DFT results

According to r2SCAN, SrMgB₂O₅ (space group P2₁/c) has a field gradient Vzz (Sr) of -4.53 ×10²¹ V/m², a field gradient's asymmetry (Sr) of 0.92, a quadrupole coupling size (Sr) of 33.4 MHz, a highest NQR line (Sr) of 5.16 MHz, a field gradient Vzz (Mg) of 1.82 ×10²¹ V/m² and a field gradient's asymmetry (Mg) of 0.52.
At the r2SCAN level, CoNi₃Rh₂ (space group C2/m) shows a field gradient Vzz (Co) of 4.61 ×10²¹ V/m², a field gradient's asymmetry (Co) of 0.40, a quadrupole coupling size (Co) of 46.8 MHz, a highest NQR line (Co) of 9.86 MHz, a field gradient Vzz (Rh) of 0.90 ×10²¹ V/m² and a field gradient's asymmetry (Rh) of 0.43.
According to r2SCAN+U, CaW₃O₉ (space group P2₁/m) has a field gradient Vzz (Ca) of 2.78 ×10²¹ V/m², a field gradient's asymmetry (Ca) of 0.05, a quadrupole coupling size (Ca) of 2.74 MHz and a highest NQR line (Ca) of 0.587 MHz.
According to r2SCAN+rVV10, C₁₄H₁₀N₂O₄S (space group P1̄) has a field gradient Vzz (S) of 7.36 ×10²¹ V/m², a field gradient's asymmetry (S) of 0.17, a quadrupole coupling size (S) of 12.3 MHz and a highest NQR line (S) of 6.21 MHz.
At the r2SCAN level, MoGeSi (space group P4/nmm) shows a field gradient Vzz (Mo) of -8.49 ×10²¹ V/m², a field gradient's asymmetry (Mo) of 0.00, a quadrupole coupling size (Mo) of 4.51 MHz, a highest NQR line (Mo) of 1.35 MHz, a field gradient Vzz (Ge) of -2.70 ×10²¹ V/m² and a field gradient's asymmetry (Ge) of 0.00.
At the r2SCAN level, BaCa₂Mg₂Ga₂ (space group R3̄m) shows a field gradient Vzz (Ba) of -3.52 ×10²¹ V/m², a field gradient's asymmetry (Ba) of 0.00, a quadrupole coupling size (Ba) of 20.1 MHz, a highest NQR line (Ba) of 10.1 MHz, a field gradient Vzz (Ca) of 0.22 ×10²¹ V/m² and a field gradient's asymmetry (Ca) of 0.00.
At the r2SCAN level, Y₂Sc₂Sn₂O (space group I4/mmm) shows a field gradient Vzz (Y) of 1.94 ×10²¹ V/m², a field gradient's asymmetry (Y) of 0.00, a field gradient Vzz (Sc) of -2.61 ×10²¹ V/m², a field gradient's asymmetry (Sc) of 0.24, a quadrupole coupling size (Sc) of 13.9 MHz and a highest NQR line (Sc) of 2.96 MHz.
According to r2SCAN, Y₇Co₂Bi₂ (space group Imm2) has a field gradient Vzz (Co) of 6.41 ×10²¹ V/m², a field gradient's asymmetry (Co) of 0.10, a quadrupole coupling size (Co) of 65.1 MHz and a highest NQR line (Co) of 13.9 MHz.
According to r2SCAN+rVV10, Ge(BF₄)₂ (space group C2) has a field gradient Vzz (Ge) of -8.90 ×10²¹ V/m², a field gradient's asymmetry (Ge) of 0.13, a quadrupole coupling size (Ge) of 42.2 MHz, a highest NQR line (Ge) of 7.02 MHz, a field gradient Vzz (B) of 0.96 ×10²¹ V/m² and a field gradient's asymmetry (B) of 0.78.
According to r2SCAN, Bi₁₄MoO₂₄ (space group I4/m) has a field gradient Vzz (Mo) of 57.4 ×10²¹ V/m², a field gradient's asymmetry (Mo) of 0.00, a quadrupole coupling size (Mo) of 30.5 MHz and a highest NQR line (Mo) of 9.16 MHz.
At the r2SCAN level, Ba₂Pd(AsO₄)₂ (space group C2/m) shows a field gradient Vzz (Ba) of -6.33 ×10²¹ V/m², a field gradient's asymmetry (Ba) of 0.44, a quadrupole coupling size (Ba) of 36.1 MHz, a highest NQR line (Ba) of 18.6 MHz, a field gradient Vzz (As) of 5.36 ×10²¹ V/m² and a field gradient's asymmetry (As) of 0.90.
According to r2SCAN, Nb₂Co₂Ir (space group P4/mbm) has a field gradient Vzz (Nb) of 1.90 ×10²¹ V/m², a field gradient's asymmetry (Nb) of 0.91, a quadrupole coupling size (Nb) of 14.7 MHz, a highest NQR line (Nb) of 2.28 MHz, a field gradient Vzz (Co) of 3.19 ×10²¹ V/m² and a field gradient's asymmetry (Co) of 0.11.
According to r2SCAN+rVV10, Ba6P2Br3Cl (space group C2/m) has a field gradient Vzz (P) of -0.79 ×10²¹ V/m², a field gradient's asymmetry (P) of 0.91, a field gradient Vzz (Cl) of -1.12 ×10²¹ V/m², a field gradient's asymmetry (Cl) of 0.22, a quadrupole coupling size (Cl) of 2.21 MHz and a highest NQR line (Cl) of 1.11 MHz.
According to r2SCAN+rVV10, BaPdAs (space group I4₁md) has a field gradient Vzz (Ba) of -4.36 ×10²¹ V/m², a field gradient's asymmetry (Ba) of 0.24, a quadrupole coupling size (Ba) of 24.9 MHz, a highest NQR line (Ba) of 12.6 MHz, a field gradient Vzz (As) of -8.64 ×10²¹ V/m² and a field gradient's asymmetry (As) of 0.40.
At the r2SCAN level, Y₇Co₂Se₂ (space group Imm2) shows a field gradient Vzz (Co) of 5.93 ×10²¹ V/m², a field gradient's asymmetry (Co) of 0.15, a quadrupole coupling size (Co) of 60.2 MHz and a highest NQR line (Co) of 12.9 MHz.
At the r2SCAN level, La₂Si₃O₉ (space group P6₃/m) shows a field gradient Vzz (La) of 12.7 ×10²¹ V/m², a field gradient's asymmetry (La) of 0.00, a quadrupole coupling size (La) of 63.1 MHz, a highest NQR line (La) of 13.5 MHz, a field gradient Vzz (Si) of 2.91 ×10²¹ V/m² and a field gradient's asymmetry (Si) of 0.58.